Relaxed structures from a DFT study of interstitial H at the Sb core of the 90° Shockley partial in GaSb (F-43m)

They can include metastable forms and reference structures, such as a clean host or a free molecule. Learned potentials proposed many of the starting structures, and made any amorphous part.

The defect in the dipole's cell (Ga288HSb288, charge -2, net moment 1 μB), relaxed in r2SCAN:
577
Lattice="21.2393 -21.3152 0.0118 23.7565 21.3152 -0.032 0 0 17.3492" pbc="T T T"
Sb 22.115 -18.209 0.023
Ga 24.589 -17.308 0.018
Sb 16.966 -14.654 0.011
Sb 24.485 -14.65 0.011
Ga 19.474 -13.761 0.014
Ga 26.95 -13.711 0.004
Sb 11.882 -11.114 0.017
Sb 19.442 -11.096 0.011
Sb 26.922 -11.069 0
Ga 21.952 -10.21 0.008
Sb 21.989 -7.55 0.01
Sb 29.438 -7.549 -0.007
Ga 16.985 -6.655 0.003
Ga 24.498 -6.653 0.005
Ga 31.934 -6.685 0.009
Ga 9.31 -6.626 0.015
Sb 9.22 -3.96 0.02
Sb 17.107 -3.993 -0.002
Sb 24.623 -3.994 0.008
Sb 31.986 -4.038 0.001
Ga 4.164 -3.101 0.021
Ga 19.66 -3.115 0.007
Ga 27.137 -3.092 -0.002
Sb 20.008 -0.467 0.009
Ga 22.526 0.448 0.001
Sb 38.342 3.042 -0.002
Sb 22.841 3.097 -0.001
Sb 15.506 3.234 -0.001
Ga 33.071 3.909 0.009
Ga 25.364 4.006 -0.007
Ga 40.837 3.998 -0.006
Ga 17.984 4.053 0
Sb 33.088 6.604 -0.011
Sb 18.059 6.684 -0.004
Sb 25.492 6.664 -0.006
Ga 35.627 7.5 -0.012
Ga 20.544 7.56 -0.006
Ga 28.013 7.552 -0.009
Sb 20.577 10.204 -0.008
Sb 28.06 10.215 -0.009
Ga 15.621 11.026 -0.006
Ga 23.063 11.105 -0.011
Ga 30.578 11.103 -0.008
Sb 15.609 13.651 0.008
Sb 23.034 13.758 -0.014
Sb 30.558 13.771 -0.014
Ga 25.523 14.656 -0.013
Sb 25.429 17.312 -0.016
Ga 20.431 18.176 -0.029
Ga 34.498 -3.271 0.106
Sb 3.801 -0.445 0.115
Ga 8.606 0.433 0.08
Ga 1.265 0.452 0.061
Ga 14.937 0.675 0.346
Sb 35.048 -0.69 0.504
Ga 12.652 0.665 1.345
Sb 37.657 -0.659 1.925
Sb 13.23 -3.869 2.003
Sb 11.868 3.156 2.024
Sb 30.627 -11.082 2.145
Ga 13.176 -6.559 2.095
Ga 38.048 -3.274 2.136
Ga 15.858 -3.053 2.144
Sb 31.084 -0.468 2.137
Ga 26.292 0.458 2.134
Ga 29.177 3.978 2.142
Ga 7.028 4.062 2.124
Ga 14.278 4.15 2.132
Sb 29.28 6.652 2.149
Ga 9.413 7.605 2.097
Sb 21.675 17.28 2.143
Ga 24.137 18.192 2.147
Sb 18.367 -18.212 2.193
Ga 20.858 -17.306 2.192
Sb 20.74 -14.651 2.182
Sb 28.188 -14.613 2.155
Ga 15.642 -13.822 2.181
Ga 23.234 -13.758 2.177
Sb 15.646 -11.127 2.172
Sb 23.201 -11.102 2.174
Ga 33.122 -10.254 2.162
Ga 10.624 -10.177 2.189
Ga 18.169 -10.222 2.182
Ga 25.692 -10.195 2.173
Sb 33.117 -7.625 2.173
Sb 10.639 -7.477 2.179
Sb 18.213 -7.546 2.189
Sb 25.727 -7.542 2.172
Ga 35.624 -6.867 2.213
Ga 20.742 -6.665 2.181
Ga 28.224 -6.652 2.162
Sb 35.631 -4.259 2.247
Sb 5.468 -3.969 2.196
Sb 20.873 -4.001 2.189
Sb 28.333 -3.997 2.169
Ga 23.404 -3.097 2.177
Ga 30.837 -3.126 2.181
Ga 7.974 -3.022 2.233
Sb 16.404 -0.436 2.244
Sb 23.733 -0.447 2.172
Ga 18.894 0.44 2.203
Ga 42.514 0.453 2.166
Sb 34.247 3.024 2.236
Sb 4.595 3.103 2.175
Sb 19.138 3.096 2.17
Sb 26.615 3.108 2.151
Ga 36.918 3.808 2.169
Ga 21.634 3.996 2.169
Sb 36.875 6.531 2.155
Sb 21.757 6.651 2.163
Sb 14.346 6.76 2.164
Ga 31.823 7.524 2.163
Ga 16.844 7.556 2.167
Ga 24.256 7.558 2.163
Sb 16.858 10.184 2.17
Sb 24.305 10.216 2.161
Sb 31.86 10.212 2.156
Ga 19.335 11.079 2.159
Ga 26.809 11.115 2.159
Sb 19.303 13.72 2.153
Sb 26.794 13.777 2.158
Ga 21.774 14.631 2.153
Ga 29.301 14.681 2.162
Sb 23.787 20.85 2.17
Ga 33.547 0.441 2.322
Ga 5.105 0.461 2.262
Sb 7.693 -0.357 2.421
Sb 12.665 -0.383 3.873
H 36.071 -0.284 4.135
Ga 12.083 -2.98 4.226
Ga 10.667 4.115 4.223
Sb 10.652 6.743 4.248
Sb 16.94 -14.696 4.348
Sb 24.482 -14.649 4.345
Ga 19.453 -13.787 4.349
Ga 26.96 -13.748 4.338
Sb 19.436 -11.121 4.344
Sb 26.92 -11.098 4.337
Ga 14.386 -10.181 4.331
Ga 21.947 -10.224 4.342
Ga 29.403 -10.208 4.321
Sb 21.993 -7.563 4.341
Sb 29.415 -7.568 4.334
Sb 14.41 -7.483 4.303
Ga 24.499 -6.653 4.34
Ga 31.907 -6.73 4.342
Sb 39.244 -4.095 4.341
Sb 24.631 -3.997 4.339
Ga 27.143 -3.09 4.341
Sb 41.248 -0.493 4.279
Sb 27.443 -0.44 4.335
Ga 1.256 0.454 4.339
Ga 29.961 0.471 4.343
Sb 38.272 2.982 4.332
Sb 15.427 3.099 4.276
Sb 22.854 3.099 4.334
Sb 30.389 3.106 4.343
Sb 8.202 3.23 4.327
Ga 17.915 3.979 4.333
Ga 25.38 4.004 4.326
Ga 40.784 3.951 4.322
Sb 18.032 6.632 4.335
Sb 25.507 6.668 4.325
Ga 20.521 7.528 4.331
Ga 35.616 7.475 4.332
Ga 13.124 7.608 4.331
Ga 28.031 7.562 4.321
Sb 13.12 10.229 4.332
Sb 20.561 10.179 4.327
Sb 28.086 10.235 4.322
Ga 15.627 11.026 4.349
Ga 23.047 11.088 4.329
Ga 30.61 11.143 4.326
Sb 23.018 13.742 4.325
Sb 30.624 13.831 4.323
Ga 18.067 14.584 4.328
Ga 25.506 14.639 4.323
Sb 25.399 17.294 4.319
Ga 20.433 18.18 4.31
Sb 22.125 -18.207 4.355
Ga 24.599 -17.301 4.354
Sb 11.878 -11.132 4.352
Ga 16.954 -6.621 4.355
Ga 9.393 -6.508 4.356
Sb 31.959 -4.093 4.358
Sb 17.045 -3.947 4.365
Sb 9.421 -3.796 4.36
Ga 34.457 -3.34 4.413
Ga 4.125 -3.117 4.351
Ga 19.619 -3.095 4.351
Sb 3.768 -0.457 4.355
Sb 19.971 -0.447 4.425
Ga 38.639 0.312 4.368
Ga 15.148 0.426 4.392
Ga 22.516 0.448 4.364
Ga 32.978 3.953 4.394
Sb 33.06 6.629 4.355
Sb 15.616 13.644 4.375
Sb 34.46 -0.694 4.507
Ga 8.8 0.666 4.693
Ga 11.079 0.656 5.698
Sb 11.816 3.148 6.371
Ga 9.424 7.586 6.437
Sb 18.345 -18.232 6.518
Ga 20.839 -17.322 6.519
Sb 20.732 -14.662 6.518
Sb 28.186 -14.606 6.52
Ga 15.633 -13.827 6.511
Ga 23.228 -13.766 6.515
Sb 15.643 -11.134 6.493
Sb 23.195 -11.106 6.513
Sb 30.633 -11.092 6.482
Ga 10.622 -10.186 6.519
Ga 18.167 -10.235 6.508
Ga 25.687 -10.197 6.502
Ga 33.118 -10.231 6.508
Sb 18.218 -7.564 6.503
Sb 33.118 -7.606 6.515
Sb 10.636 -7.486 6.521
Sb 25.723 -7.543 6.509
Ga 35.612 -6.8 6.545
Ga 20.744 -6.676 6.506
Ga 13.17 -6.566 6.492
Ga 28.22 -6.646 6.504
Sb 5.44 -4.005 6.507
Sb 20.875 -4.015 6.502
Sb 28.332 -3.993 6.513
Sb 13.219 -3.872 6.481
Ga 38.068 -3.167 6.519
Ga 7.933 -3.052 6.506
Ga 23.404 -3.109 6.504
Ga 30.832 -3.104 6.527
Sb 23.732 -0.458 6.512
Sb 31.142 -0.456 6.524
Ga 42.499 0.426 6.453
Ga 26.237 0.472 6.497
Sb 4.593 3.115 6.512
Sb 19.114 3.084 6.506
Sb 26.594 3.118 6.506
Ga 36.905 3.793 6.519
Ga 14.3 4.01 6.461
Ga 21.626 3.98 6.499
Ga 29.142 4.011 6.512
Ga 7.037 4.073 6.521
Sb 36.873 6.519 6.498
Sb 21.752 6.641 6.499
Sb 14.326 6.659 6.479
Sb 29.265 6.674 6.503
Ga 16.816 7.523 6.503
Ga 24.256 7.542 6.496
Ga 31.806 7.544 6.523
Sb 16.846 10.161 6.519
Sb 24.301 10.201 6.494
Sb 31.852 10.224 6.505
Ga 19.328 11.06 6.497
Ga 26.806 11.095 6.493
Sb 19.303 13.703 6.495
Sb 26.781 13.756 6.488
Ga 21.769 14.635 6.492
Ga 29.285 14.652 6.486
Sb 21.673 17.288 6.489
Ga 24.139 18.201 6.488
Sb 23.818 20.862 6.478
Sb 35.648 -4.189 6.587
Ga 15.81 -3.013 6.557
Sb 37.534 -0.601 6.594
Sb 7.346 -0.435 6.611
Ga 18.663 0.443 6.586
Ga 4.868 0.453 6.558
Sb 34.251 3.007 6.555
Sb 16.061 -0.352 6.741
Ga 33.704 0.384 6.8
Sb 11.077 -0.413 8.202
Ga 29.41 -10.196 8.649
Sb 14.442 -7.537 8.637
Ga 11.716 -3.008 8.551
Ga 38.873 0.328 8.64
Ga 29.901 0.463 8.645
Ga 10.681 4.095 8.558
Sb 10.644 6.723 8.605
Ga 13.128 7.569 8.642
Sb 13.124 10.197 8.647
Sb 22.115 -18.213 8.688
Ga 24.587 -17.31 8.687
Sb 16.948 -14.676 8.681
Sb 24.484 -14.653 8.682
Ga 19.457 -13.773 8.684
Ga 26.949 -13.714 8.676
Sb 11.874 -11.13 8.689
Sb 19.433 -11.108 8.683
Sb 26.919 -11.072 8.673
Ga 14.395 -10.22 8.665
Ga 21.943 -10.217 8.679
Sb 21.98 -7.557 8.682
Sb 29.431 -7.554 8.666
Ga 16.979 -6.661 8.674
Ga 24.488 -6.658 8.677
Ga 31.923 -6.693 8.68
Ga 9.308 -6.627 8.689
Sb 31.992 -4.053 8.69
Sb 39.235 -4.12 8.682
Sb 9.22 -3.961 8.693
Sb 17.103 -3.997 8.67
Sb 24.607 -4.001 8.681
Ga 34.477 -3.215 8.747
Ga 4.161 -3.103 8.69
Ga 19.654 -3.119 8.677
Ga 27.115 -3.094 8.674
Sb 20.001 -0.471 8.677
Sb 41.39 -0.488 8.657
Sb 27.391 -0.441 8.678
Ga 1.255 0.446 8.712
Ga 22.515 0.448 8.666
Sb 38.305 2.973 8.669
Sb 8.265 3.111 8.658
Sb 22.84 3.096 8.675
Sb 30.382 3.095 8.68
Sb 15.509 3.234 8.673
Ga 32.989 3.923 8.724
Ga 25.364 4.004 8.679
Ga 40.788 3.973 8.653
Ga 17.988 4.05 8.675
Sb 33.059 6.609 8.694
Sb 18.063 6.682 8.674
Sb 25.493 6.662 8.673
Ga 35.607 7.478 8.663
Ga 20.548 7.56 8.668
Ga 28.014 7.55 8.679
Sb 20.577 10.204 8.669
Sb 28.059 10.213 8.67
Ga 15.613 11.049 8.685
Ga 23.063 11.103 8.663
Ga 30.579 11.097 8.68
Sb 15.593 13.679 8.712
Sb 23.032 13.756 8.66
Sb 30.558 13.766 8.665
Ga 18.066 14.568 8.668
Ga 25.522 14.654 8.659
Sb 25.426 17.31 8.653
Ga 20.422 18.17 8.662
Sb 3.794 -0.447 8.776
Ga 8.606 0.431 8.751
Sb 34.948 -0.63 8.936
Ga 14.941 0.674 9.018
Ga 12.654 0.665 10.018
Sb 13.23 -3.87 10.677
Sb 37.577 -0.573 10.737
Sb 11.869 3.157 10.698
Sb 18.367 -18.213 10.845
Sb 20.741 -14.652 10.849
Sb 28.188 -14.614 10.826
Ga 23.234 -13.761 10.847
Sb 15.645 -11.129 10.843
Sb 23.197 -11.104 10.844
Sb 30.631 -11.082 10.814
Ga 33.132 -10.262 10.827
Ga 25.687 -10.2 10.845
Sb 33.13 -7.637 10.829
Sb 25.718 -7.549 10.844
Ga 28.213 -6.662 10.834
Ga 13.175 -6.561 10.767
Sb 28.314 -4.01 10.835
Ga 38.043 -3.161 10.838
Ga 15.857 -3.054 10.818
Ga 30.808 -3.126 10.846
Sb 31.07 -0.475 10.8
Ga 26.193 0.469 10.846
Ga 42.55 0.454 10.819
Sb 4.593 3.103 10.845
Sb 19.138 3.091 10.845
Ga 36.913 3.804 10.827
Ga 21.633 3.993 10.847
Ga 7.027 4.061 10.796
Ga 14.279 4.151 10.806
Sb 36.874 6.527 10.825
Sb 21.758 6.648 10.838
Sb 14.346 6.761 10.838
Ga 9.415 7.605 10.768
Ga 16.844 7.558 10.842
Ga 24.256 7.558 10.841
Sb 16.858 10.188 10.848
Sb 24.305 10.216 10.836
Sb 31.86 10.203 10.85
Ga 19.337 11.076 10.841
Ga 26.809 11.118 10.837
Sb 19.307 13.716 10.841
Sb 26.794 13.779 10.832
Ga 21.776 14.63 10.83
Ga 29.301 14.684 10.837
Sb 21.68 17.279 10.824
Ga 24.142 18.19 10.822
Sb 23.811 20.849 10.834
Ga 20.855 -17.307 10.853
Ga 15.639 -13.822 10.852
Ga 10.622 -10.18 10.861
Ga 18.167 -10.223 10.854
Sb 10.637 -7.478 10.851
Sb 18.209 -7.548 10.862
Ga 35.603 -6.758 10.901
Ga 20.737 -6.668 10.854
Sb 35.599 -4.131 10.944
Sb 5.468 -3.967 10.868
Sb 20.862 -4.005 10.863
Ga 23.389 -3.101 10.851
Ga 7.974 -3.021 10.905
Sb 16.403 -0.437 10.918
Sb 23.667 -0.447 10.866
Ga 18.895 0.436 10.878
Ga 5.1 0.461 10.927
Sb 34.266 2.958 10.888
Sb 26.598 3.11 10.851
Ga 29.165 3.988 10.865
Sb 29.273 6.657 10.851
Ga 31.823 7.51 10.877
Ga 33.625 0.324 11.028
Sb 7.689 -0.356 11.091
Sb 12.665 -0.383 12.547
Ga 12.083 -2.98 12.9
Ga 38.818 0.426 12.855
Ga 10.666 4.117 12.897
Sb 10.652 6.746 12.922
Sb 22.119 -18.207 13.023
Ga 24.594 -17.306 13.025
Sb 16.969 -14.663 13.015
Sb 24.477 -14.655 13.017
Ga 19.476 -13.768 13.018
Ga 26.954 -13.761 13.01
Sb 11.879 -11.126 13.023
Sb 19.446 -11.107 13.016
Sb 26.908 -11.115 13.009
Ga 14.39 -10.175 13.001
Ga 21.953 -10.219 13.015
Ga 29.39 -10.238 12.991
Sb 21.992 -7.56 13.015
Sb 29.39 -7.607 13.001
Sb 14.41 -7.479 12.976
Ga 31.889 -6.819 12.995
Ga 24.495 -6.656 13.012
Ga 16.955 -6.619 13.028
Ga 9.394 -6.506 13.029
Sb 31.9 -4.205 12.991
Sb 39.24 -4.069 13.008
Sb 24.616 -4.002 13.011
Sb 17.043 -3.945 13.041
Sb 9.421 -3.794 13.033
Ga 4.13 -3.113 13.025
Ga 19.617 -3.096 13.029
Ga 27.123 -3.102 13.004
Sb 3.777 -0.454 13.029
Sb 27.391 -0.45 13.005
Sb 41.356 -0.469 12.969
Ga 29.902 0.421 12.964
Ga 1.268 0.458 13.01
Sb 15.425 3.099 12.951
Sb 22.846 3.099 13.018
Sb 30.424 3.053 13.029
Sb 38.329 3.062 12.988
Sb 8.2 3.232 13.001
Ga 17.913 3.973 13.006
Ga 25.369 4.012 13.015
Ga 40.832 3.99 12.98
Sb 18.032 6.625 13.005
Sb 25.502 6.675 13.008
Ga 20.521 7.522 13.006
Ga 35.623 7.484 12.996
Ga 13.126 7.611 13.005
Ga 28.024 7.575 13.008
Sb 13.121 10.234 13.006
Sb 20.565 10.171 13.002
Sb 28.084 10.245 13.003
Ga 15.623 11.049 13.016
Ga 23.049 11.088 13.004
Ga 30.609 11.151 13.005
Sb 15.611 13.675 13.032
Sb 23.024 13.742 12.998
Sb 30.623 13.837 12.999
Ga 18.068 14.604 13.007
Ga 25.51 14.642 12.997
Sb 25.406 17.297 12.992
Ga 20.439 18.191 12.988
Ga 34.331 -3.281 13.117
Sb 19.954 -0.447 13.113
Ga 15.148 0.426 13.068
Ga 22.49 0.451 13.063
Ga 33.063 3.854 13.077
Sb 33.087 6.565 13.052
Ga 8.795 0.667 13.366
Sb 33.87 -0.686 13.55
Ga 11.075 0.656 14.371
Sb 31.244 -0.631 14.973
Sb 11.812 3.148 15.045
Ga 30.776 -3.222 15.142
Sb 37.768 -0.494 15.063
Ga 42.57 0.455 15.134
Ga 14.297 4.012 15.137
Ga 9.424 7.586 15.113
Sb 18.362 -18.214 15.193
Ga 20.853 -17.313 15.196
Sb 20.738 -14.655 15.193
Sb 28.184 -14.606 15.195
Ga 15.697 -13.761 15.182
Ga 23.233 -13.767 15.19
Sb 15.672 -11.087 15.168
Sb 23.192 -11.109 15.187
Sb 30.634 -11.092 15.157
Ga 10.625 -10.182 15.192
Ga 18.193 -10.207 15.183
Ga 25.682 -10.211 15.177
Ga 33.121 -10.233 15.187
Sb 25.709 -7.561 15.182
Sb 33.12 -7.608 15.19
Sb 10.637 -7.483 15.195
Sb 18.231 -7.543 15.179
Ga 35.615 -6.793 15.212
Ga 20.756 -6.664 15.183
Ga 28.205 -6.688 15.174
Ga 13.171 -6.564 15.167
Sb 35.593 -4.167 15.239
Sb 5.44 -3.998 15.184
Sb 20.882 -4.006 15.181
Sb 28.283 -4.045 15.177
Sb 13.218 -3.871 15.157
Ga 37.995 -3.161 15.154
Ga 23.41 -3.104 15.183
Ga 7.934 -3.049 15.182
Ga 15.81 -3.013 15.234
Sb 23.738 -0.455 15.198
Ga 4.866 0.455 15.239
Ga 26.246 0.473 15.18
Sb 4.588 3.116 15.188
Sb 19.108 3.083 15.184
Sb 26.607 3.118 15.179
Ga 21.617 3.981 15.179
Ga 29.164 4.002 15.164
Ga 37.041 3.963 15.179
Ga 7.034 4.073 15.197
Sb 21.749 6.64 15.177
Sb 36.945 6.636 15.168
Sb 14.323 6.662 15.156
Sb 29.273 6.669 15.173
Ga 16.815 7.52 15.169
Ga 24.249 7.547 15.174
Ga 31.816 7.536 15.183
Sb 16.849 10.157 15.176
Sb 24.3 10.206 15.171
Sb 31.858 10.22 15.174
Ga 19.331 11.055 15.167
Ga 26.803 11.104 15.169
Sb 19.313 13.698 15.157
Sb 26.781 13.763 15.165
Ga 21.778 14.635 15.165
Ga 29.285 14.66 15.161
Sb 21.687 17.29 15.157
Ga 24.153 18.203 15.164
Sb 23.862 20.867 15.167
Sb 7.345 -0.433 15.289
Ga 18.655 0.443 15.272
Sb 34.519 3.031 15.252
Sb 16.055 -0.352 15.421
Ga 35.309 0.452 15.444
Sb 11.076 -0.412 16.877
Ga 11.716 -3.007 17.227
Ga 38.926 0.416 17.229
Ga 30.103 0.45 17.227
Ga 10.679 4.095 17.234
Ga 14.404 -10.208 17.342
Ga 29.414 -10.193 17.327
Sb 14.447 -7.528 17.315
Sb 39.239 -4.108 17.298
Sb 41.417 -0.474 17.313
Sb 27.524 -0.448 17.289
Sb 8.263 3.112 17.335
Sb 30.458 3.095 17.305
Sb 10.642 6.723 17.282
Ga 13.125 7.573 17.322
Sb 13.121 10.201 17.331
Ga 18.073 14.57 17.317
